Simulation summary

formula; case; theory; remark; solute segregation energy at the fracture surface, lowest-energy site of both surfaces, relative to a substitutional site in bulk Al (negative means attraction to the surface) [eV]
Si at the Σ19 (331)[1-10] symmetric tilt grain boundary in fcc Al; one solute atom per 0.87 nm²; DFT (r2SCAN); not checked against measurements; -0.54